Computed values

At the r2SCAN+rVV10//rev-vdW-DF2 level, HF adsorbed on the Ru(0001) surface precovered with 9.8 × 10^14 F atoms/cm² (slab cell with a surface area of 1.02 nm²) (remark: the same calculation in rev-vdW-DF2 missed its lab check on clean surfaces; an adsorbed state may be short-lived; it binds differently on the clean surface) shows a change in adsorption energy relative to the clean surface (positive = weaker binding) of -0.59 eV. At the RPBE//rev-vdW-DF2 level, NH₂(ads) on Rh(111) with an initial acetylacetonate coverage of 1.9 per nm² (1.57 nm² cell, acac: acetylacetonate) (remark: the same calculation in rev-vdW-DF2 missed its lab check on clean surfaces; the clean surface's cell may differ in width) shows a change in adsorption energy relative to the clean surface (positive = weaker binding) of 0.06 eV. According to optB88-vdW//rev-vdW-DF2, CH2CH2I adsorbed on Mo(110) precovered with 2.7 CH2CHCH2 per nm² (1.12 nm² cell) (remark: the same calculation in rev-vdW-DF2 missed its lab check on clean surfaces; an adsorbed state may be short-lived) has a change in adsorption energy relative to the clean surface (positive = weaker binding) of -0.04 eV. At the rev-vdW-DF2 level, Al(CH3CH(CH2)CH3)3 adsorbed on Al/Ni-terminated NiAl(110) precovered with 1.8 (Cp) per nm² (slab cell with a surface area of 1.64 nm²) (remark: this method missed its lab check on clean surfaces; an adsorbed state may be short-lived; it binds differently on the clean surface) shows a change in adsorption energy relative to the clean surface (positive = weaker binding) of 0.19 eV.